Calculated properties

optPBE-vdW run on Ni3PtFe3Mn in Imm2 finished: D(E) averaged from about 0.2 eV below to about 0.2 eV above E_F = 0.989 states/eV per atom, spin polarization around the Fermi energy = 6.22 %, largest atomic spin magnetic moment = 2.667 μ_B
SCAN+rVV10 run on SmNaRb2Cl6 in Fm-3m finished: D(E) averaged from about 0.2 eV below to about 0.2 eV above E_F = 0.894 states/eV per atom, spin polarization around the Fermi energy = 100 %, largest atomic spin magnetic moment = 5.062 μ_B
PBEsol run on Al2V3HfC2 in P3m1 finished: D(E) averaged from about 0.2 eV below to about 0.2 eV above E_F = 0.513 states/eV per atom
r2SCAN run on Pb2AgAu2Ni3 in Amm2 (remark: doubtful: the average over energy may be far from the value at the Fermi level itself, and can even change the other way) finished: D(E) averaged from about 0.2 eV below to about 0.2 eV above E_F = 0.548 states/eV per atom
MN12-SX run on CuAg in P4/mmm, -2% [100] uniaxial strain (remark: doubtful: the k-mesh, or the interpolation on it, may be too coarse) finished: D(E) averaged from about 0.2 eV below to about 0.2 eV above E_F = 0.232 states/eV per atom
HSE06+D3(BJ) run on PtNbHfS6 in P3m1, -1% [11-20] uniaxial strain finished: D(E) averaged from about 0.2 eV below to about 0.2 eV above E_F = 0.184 states/eV per atom
PBEsol run on B2 PbTe, under 1.5 GPa pressure finished: D(E) averaged from about 0.2 eV below to about 0.2 eV above E_F = 0.633 states/eV per atom, average Fermi velocity = 7.040 10⁵ m/s
PBEsol run on Pd4AuSb in R-3m finished: D(E) averaged from about 0.2 eV below to about 0.2 eV above E_F = 0.384 states/eV per atom, elastic stiffness coefficient c11 = 168.2 GPa, elastic stiffness coefficient c12 = 123.8 GPa, elastic stiffness coefficient c13 = 126.7 GPa, elastic stiffness coefficient c33 = 152.2 GPa, elastic stiffness coefficient c44 = -0.13 GPa
r2SCAN run on Bi2YbO4I in P4/mmm (remark: doubtful: two programs disagree under PBEsol) finished: D(E) averaged from about 0.2 eV below to about 0.2 eV above E_F = 0.472 states/eV per atom
r2SCAN run on ZnNi4U in F-43m finished: D(E) averaged from about 0.2 eV below to about 0.2 eV above E_F = 0.918 states/eV per atom
HSE03 run on Ga in Im-3m finished: D(E) averaged from about 0.2 eV below to about 0.2 eV above E_F = 0.354 states/eV per atom, average Fermi velocity = 18.77 10⁵ m/s
PBEsol run on Ga2Pd3Ni3 in Pmmm finished: D(E) averaged from about 0.2 eV below to about 0.2 eV above E_F = 0.920 states/eV per atom, spin polarization around the Fermi energy = -38.60 %, Voigt–Reuss–Hill shear modulus = 65.42 GPa, VRH-averaged elastic modulus E = 176.4 GPa, largest atomic spin magnetic moment = 0.402 μ_B, isotropic Poisson ratio (VRH) = 0.348
r2SCAN run on Ni4Al3 in I4/mmm finished: D(E) averaged from about 0.2 eV below to about 0.2 eV above E_F = 0.589 states/eV per atom
PBEsol run on Ga2NiRh3 in P-3m1, under uniaxial strain of -3% in the [1-100] direction, other dimensions fixed finished: D(E) averaged from about 0.2 eV below to about 0.2 eV above E_F = 0.951 states/eV per atom, spin polarization around the Fermi energy = -16.07 %, largest atomic spin magnetic moment = 0.350 μ_B, ΔE vs. the undeformed cell = 15.12 meV per atom, uniaxial normal stress (compression negative) = -12.54 GPa
SCAN run on Nb4AlGeC2 in P-6m2 finished: D(E) averaged from about 0.2 eV below to about 0.2 eV above E_F = 0.354 states/eV per atom
mBEEF run on FeCo4Pd in P6/mmm finished: D(E) averaged from about 0.2 eV below to about 0.2 eV above E_F = 0.790 states/eV per atom, spin polarization around the Fermi energy = -65.94 %, largest atomic spin magnetic moment = 3.004 μ_B